First-principles data

| compound | symmetry | theory | result |
|---|---|---|---|
| GaNi4Ge3 | Im-3m | PET-OMat-S (machine-learned potential) | isotropic shear modulus μ (Hill approximation) 11.53 GPa; Hill-averaged Young's modulus 33.60 GPa; elastic stiffness constant C11 144.7 GPa; elastic stiffness constant C12 122.7 GPa; elastic stiffness constant C44 11.92 GPa; Poisson's ratio (Hill) 0.457 |
| La3NiO | Pm-3m | SevenNet-l3i5 (machine-learned potential) | isotropic shear modulus μ (Hill approximation) 13.08 GPa; Hill-averaged Young's modulus 35.89 GPa; elastic stiffness constant C11 74.80 GPa; elastic stiffness constant C12 32.49 GPa; elastic stiffness constant C44 9.39 GPa; Poisson's ratio (Hill) 0.372 |
| K2SnHfTe3Se | Pm | SevenNet-l3i5 (machine-learned potential) | isotropic shear modulus μ (Hill approximation) 11.93 GPa; Hill-averaged Young's modulus 30.34 GPa; highest zone-center phonon frequency of the computed cell 142.1 cm⁻¹; mixing energy relative to K2SnHfSe4 and K2SnHfTe4 in the P2/m structure 0.959 meV per atom; Poisson's ratio (Hill) 0.272; polycrystalline longitudinal elastic wave velocity vl 2.716 km/s |
| GeAs2 | Pa-3 | PET-OMAD-S (machine-learned potential) | isotropic shear modulus μ (Hill approximation) 33.98 GPa; Hill-averaged Young's modulus 86.73 GPa; elastic stiffness constant C11 104.8 GPa; elastic stiffness constant C12 44.41 GPa; elastic stiffness constant C44 36.77 GPa; Poisson's ratio (Hill) 0.276 |